Simulation summary

According to LDA, polar orthorhombic (Pca21) ZrO2 with La on 6.25% of the cation sites and compensating vacancies on 1.56% of the O sites (stress-free, one quasi-random Zr30La2O63 cell, uniform polarization reversal through the tetragonal structure) (remark: not checked against measurements) has a ferroelectric switching barrier of 37.6 meV per formula unit, an end-point energy difference of the switching path (final minus initial) at fixed dopant arrangement of 35.3 meV per formula unit and a P_s = ΔP/2 along the c axis of 45.3 μC/cm2. According to r2SCAN, Pca2₁ Hf0.5Zr0.5O2 with 6.25% La on cation sites, compensated by vacancies on 1.56% of O sites (no applied stress, Hf15Zr15La2O63 quasirandom supercell (one configuration), homogeneous reversal via polar-spacer layer interchange) (remark: not checked against measurements) has a ferroelectric switching barrier of 51.4 meV per formula unit, an end-point energy difference of the switching path (final minus initial) at fixed dopant arrangement of 26.6 meV per formula unit and a P_s = ΔP/2 along the c axis of 44.0 μC/cm2. At the PBEsol level, w-AlN:La with La at 8.33% of cation sites (Al44La4N48 SQS (one configuration), (0001) film strained biaxially by -1%, homogeneous +P to -P or reverse switching through the layered hexagonal structure) (remark: not checked against measurements) shows a ferroelectric switching barrier of 473.0 meV per formula unit, an end-point energy difference of the switching path (final minus initial) at fixed dopant arrangement of 0.8 meV per formula unit and a P_s = ΔP/2 along the c axis of 131.1 μC/cm2. According to HSE06 on r2SCAN+rVV10 geometries, polar orthorhombic (Pca21) Hf0.5Zr0.5O2 with Gd on 6.25% of the cation sites and compensating vacancies on 1.56% of the O sites ((001) film at -1% biaxial strain, one quasi-random Hf15Zr15Gd2O63 cell, uniform polarization reversal with oxygen crossing the cation planes, through Pbcm) (remark: not checked against measurements) has a ferroelectric switching barrier of 167.7 meV per formula unit. According to r2SCAN+rVV10, wurtzite Al0.67Sc0.33N with Y on 8.33% of the cation sites ((0001) film at -3% biaxial strain, one quasi-random Al28Sc16Y4N48 cell, lowest unconstrained path found for polarization reversal in 48 formula units) (remark: not checked against measurements) has a ferroelectric switching barrier of 69.1 meV per formula unit. According to LDA, w-AlN:In with In at 16.7% of cation sites (Al40In8N48 SQS (one configuration), (0001) film strained biaxially by 0%, homogeneous +P to -P or reverse switching through the layered hexagonal structure) (remark: not checked against measurements) has a ferroelectric switching barrier of 489.6 meV per formula unit, an end-point energy difference of the switching path (final minus initial) at fixed dopant arrangement of 0.2 meV per formula unit and a P_s = ΔP/2 along the c axis of 132.1 μC/cm2. According to PBEsol, w-Ga0.75Sc0.25N:In with In at 16.7% of cation sites (stress-free, single Ga28Sc12In8N48 special quasirandom structure, collective polarization reversal through the hexagonal-BN-like intermediate) (remark: not checked against measurements) has a ferroelectric switching barrier of 227.6 meV per formula unit, an end-point energy difference of the switching path (final minus initial) at fixed dopant arrangement of 1.2 meV per formula unit and a P_s = ΔP/2 along the c axis of 117.7 μC/cm2. According to HSE06 on r2SCAN+rVV10 geometries, 6.25% Ce-substituted polar orthorhombic ZrO2 (Pca21) with layer-by-layer dopant filling of adjacent cation planes normal to b (uniform P → −P switching, O through the cation planes via Pbcm, unstressed Zr30Ce2O64 cell) (remark: not checked against measurements) has a ferroelectric switching barrier of 165.3 meV per formula unit.